rhombohedral YOF (R-3m), +2.4% biaxial strain in the (0001) plane, other dimensions held / PET-MAD-S 1.6 (machine-learned potential) / energy difference ΔE with respect to the unstrained lattice: 14.50 meV atom⁻¹ / half-trace of the in-plane stress tensor (compression negative): 6.936 GPa